Calculated properties

Na2Ir2O7 (Imma) / r2SCAN / energy of formation: -1.07 eV/atom
Hf2Ga3Al (Cmmm) / r2SCAN / energy of formation: -0.49 eV/atom
ThZn11 (I41/amd) / r2SCAN / energy of formation: -0.22 eV/atom
BaCuSb2 (Cmcm) / r2SCAN+rVV10 / energy of formation: -0.68 eV/atom
As8Se3 (R-3m) / r2SCAN+D4 / energy of formation: -0.04 eV/atom
Sr8ZrTi7O24 (I4mm) / r2SCAN / energy of formation: -3.46 eV/atom
Ba3Au4Ga4 (Immm) / r2SCAN / energy of formation: -0.66 eV/atom
Ag4Ir3V(SO4)8 (P-1) / r2SCANh / energy of formation: -1.25 eV/atom
Zr3WN6 (Iba2) / r2SCANh / energy of formation: -1.40 eV/atom
Li4Ti7O16 (Pnnm) / r2SCAN+U / energy of formation: -3.10 eV/atom
La2Pd2Ga (Immm) / r2SCAN / energy of formation: -0.85 eV/atom
Fe13Co2 (C2/m) / r2SCAN / energy of formation: -0.07 eV/atom
GdMnAl4 (Pmma) / r2SCAN / energy of formation: -0.36 eV/atom
FeAl31Bi16Sb16 (C2) / r2SCAN+rVV10 / energy of formation: -0.08 eV/atom
Cu2ZnSnTe3Se (Cm) / HSE06 / energy of formation: -0.39 eV/atom
LiCuGa2Te4 (I-4) / HSE06 / energy of formation: -0.58 eV/atom